Computed values

Crystal; Space group; System; Functional; Remark; Result
GaTi2; Cmcm; (001) surface plane, 11.3-Å-thick slab; LDA; -; DOS within ~0.2 eV of E_F 1.401 states/eV per atom
AgCaGe2; P21/m; (010) surface plane, 8.5-Å-thick slab; r2SCAN+SOC; -; DOS within ~0.2 eV of E_F 0.434 states/eV per atom
Ti3Mo2Zn; -; (101) film, about 9 Å thick ({310} on the underlying cubic axes), with V for the outermost Ti; PBEsol; -; DOS within ~0.2 eV of E_F 1.106 states/eV per atom
RuWV4; Cmmm; -; optB88-vdW; -; DOS within ~0.2 eV of E_F 0.529 states/eV per atom
Sn4VSe10; C2/m; 2D form, 1 layer thick; rVV10; -; "DOS within ~0.2 eV of E_F 0.313 states/eV per atom; spin polarisation near the Fermi level 51.67 %; maximum local spin moment 1.037 μB"
RhMg2; I4/mmm; (110) surface plane, 11.2-Å-thick slab; HSE06; doubtful; DOS within ~0.2 eV of E_F 0.287 states/eV per atom
ordered YAs0.5Sb0.5; P63/mmc; (11-20) surface plane, 10.4-Å-thick slab; vdW-DF-cx; -; DOS within ~0.2 eV of E_F 0.318 states/eV per atom
Sn2Ga3NiY3; P-62m; (10-10) surface plane, 6.2-Å-thick slab; HSE06; -; DOS within ~0.2 eV of E_F 0.412 states/eV per atom